| crystal | space group | system | theory | remark | result |
|---|---|---|---|---|---|
| rhombohedral calcium orthovanadate (Ca3V2O8) | R-3m | - | hybrid DFT (HSE06) | - | median energy of the optical transitions 9.358 eV |
| Fe2Si3Ge5As3P5 | P1 | - | hybrid DFT (HSE06) | - | median energy of the optical transitions 4.494 eV |
| tetragonal indium tantalate (InTaO4) | I4_1md | - | DFT (PBEsol) | - | median energy of the optical transitions 6.549 eV |
| cubic calcium fluoride (CaF2) | Fm-3m | - | r²SCAN0 | - | median energy of the optical transitions 15.95 eV |
| cubic B4As3P | P-43m | - | r²SCANh | - | median energy of the optical transitions 6.586 eV |
| orthorhombic Th2Tl2Au2SeS5 | Amm2 | - | hybrid DFT (HSE06) | - | median energy of the optical transitions 5.248 eV |
| SiGeO4 | I-4 | - | RS-DDH | - | median energy of the optical transitions 16.60 eV |
| triclinic SrGe2O5 | P-1 | - | GW (G0W0 from r²SCAN) | - | median energy of the optical transitions 12.46 eV |
| Ge2Mg2S3Te | Cm | - | M11-L | - | median energy of the optical transitions 4.405 eV |
| cubic Na3TeF | Pm-3m | - | DFT (PBEsol) | - | median energy of the optical transitions 5.164 eV |
| SnPb5S3Te3 | Cm | - | DFT (PBEsol) | - | median energy of the optical transitions 2.087 eV |
| rhombohedral Sr2BiNbO6 | R3 | - | TASK | - | median energy of the optical transitions 7.867 eV |
| monoclinic Cd2Hg4S3Se3 | Cm | - | DFT (r2SCAN) | doubtful: the k-mesh, or the interpolation on it, may be too coarse | median energy of the optical transitions 3.504 eV |
| monoclinic cadmium pyroniobate (Cd2Nb2O7) | C2/m | - | DFT (PBEsol) | - | median energy of the optical transitions 7.176 eV |
| Mg3SnSTe3 | Cm | - | MN15 | - | median energy of the optical transitions 5.583 eV |
| SrO2 | Pnma | - | hybrid DFT (HSE06) | - | median energy of the optical transitions 11.51 eV |
| Mg4ZnSTe4 | P1 | - | hybrid DFT (HSE06) | - | median energy of the optical transitions 6.057 eV |
| triclinic IrRh3P8 | P1 | - | hybrid DFT (HSE06) | - | median energy of the optical transitions 4.626 eV; energy of mixing from RhP2 and IrP2 in the P21/c structure -0.441 meV/atom |
| orthorhombic Sc3InCr2O12 | Amm2 | - | DD-r²SCANH | - | median energy of the optical transitions 7.715 eV |
| trigonal Ca6SbP5 | P31m | - | hybrid DFT (HSE06) | - | median energy of the optical transitions 4.516 eV |
| orthorhombic Bi2SnO5 | Cmc2_1 | - | evGW@r²SCAN | - | median energy of the optical transitions 8.238 eV |
| triclinic Mg4ZnSTe3Se | P1 | - | hybrid DFT (HSE06) | - | median energy of the optical transitions 6.306 eV; energy of mixing from Mg4ZnSSe4 and Mg4ZnSTe4 in the P1 structure 9.894 meV/atom |
| orthorhombic strontium stannate (SrSnO3) | Imma | - | SG4 | - | median energy of the optical transitions 8.293 eV |
| Na6S2O9 | I4/mmm | - | DFT (PBEsol) | - | median energy of the optical transitions 11.07 eV |
| ramsdellite TiO2 | Pnma | - | DFT (LDA) | - | median energy of the optical transitions 5.308 eV |
| orthorhombic Mg4N2HF | Imma | - | mBJ | - | median energy of the optical transitions 8.845 eV |
| monoclinic Ga2SeSTe | Cc | - | DFT (PBEsol) | - | median energy of the optical transitions 4.692 eV |
| zircon lutetium orthovanadate | - | - | SCAN+rVV10 | - | median energy of the optical transitions 7.283 eV |
| orthorhombic CsSr2BiO5 | Immm | - | mBJ | - | median energy of the optical transitions 9.087 eV |
| triclinic BeAg2SiTeSe3 | P1 | - | DFT (r2SCAN) | - | median energy of the optical transitions 5.050 eV; energy of mixing from BeAg2SiTe4 and BeAg2SiSe4 in the I-4 structure 10.55 meV/atom |
| cubic RbMgBO3 | P2_13 | neutral O vacancy defect, 24 atoms per supercell | EV93 | - | median energy of the optical transitions 11.34 eV |
| BaSrLa2Cu2S6 | Amm2 | - | TPSSh | - | median energy of the optical transitions 6.516 eV |